NpSi (#11), (100) in-plane biaxial strain of +4.5% by DFT-PBEsol (remark: doubtful: this method may have relaxed the cell to another structure than the given one) => longest Np–neighbour distance in the first coordination sphere 3.066 Å
neptunium disilicide (#15), uniaxially strained by +1.2% along [010] by DFT-PBEsol => longest Np–neighbour distance in the first coordination sphere 3.052 Å, average transverse strain -0.198 %